Simulation summary

* barium molybdenum oxide (Ba3Mo2O7) in I4/mmm, #139: HSEsol calculated minimum direct band gap 1.29 eV, calculated band gap in the presence of spin-orbit coupling 1.21 eV, crystal density 6.91 g cm⁻³, signed distance to the hull of all other phases (positive above) -13 meV per atom
* radium gallium oxide (RaGa2O4) in P63, #173: DFT (r2SCAN) G-modulus 35 GPa, Young's modulus 92 GPa
* calcite-type MgCO3: hybrid DFT (HSE06) net magnetization 0.00 Bohr magnetons per atom
* Y4As3 in R-3m, (01-15) surface: r2SCAN+rVV10 workfunction 3.27 eV